Calculated properties

| crystal | space group | system | measured | functional | result |
|---|---|---|---|---|---|
| MgZn₃Se₄ | Pmn2₁ | - | - | r2SCAN+rVV10 | density 4.77 g/cm³; energy above competing phases 18 meV/atom; cohesive energy 3.18 eV/atom |
| HfNi₃P₂ | C2/m | - | - | r²SCAN | density 9.31 g/cm³; energy above competing phases 27 meV/atom; cohesive energy 5.37 eV/atom; states at Fermi level 0.45 per eV per atom |
| Mn₆Ga₂C | P4/mmm | - | - | r²SCAN | density 6.69 g/cm³; energy above competing phases 1 meV/atom; cohesive energy 3.79 eV/atom; states at Fermi level 0.50 per eV per atom |
| ZnInGaO4 | R3m | - | ZnInGaO4 (R-3m): density 6.1 g/cm³ (single crystal, epitaxial film, X-ray reflectivity) | r²SCAN | density 6.40 g/cm³; energy above competing phases 22 meV/atom; cohesive energy 4.46 eV/atom |
| Cu₃Ta₇O₁₉ | P6₃/m | - | - | r²SCAN | density 8.61 g/cm³; energy above competing phases 20 meV/atom; cohesive energy 6.86 eV/atom |
| Ba₄PdIn₃ | Pmm2 | - | - | r²SCAN | density 5.30 g/cm³; energy above competing phases 51 meV/atom; cohesive energy 2.96 eV/atom; states at Fermi level 1.07 per eV per atom |
| Ti16Ge8Si24C | P1 | no spin | - | r²SCAN | density 4.85 g/cm³; cohesive energy 5.01 eV/atom; states at Fermi level 0.311 per eV per atom |
| Sr₃Bi₂O | Cmcm | - | - | r2SCAN+rVV10 | density 6.31 g/cm³; energy above competing phases 40 meV/atom; cohesive energy 3.95 eV/atom; states at Fermi level 0.15 per eV per atom |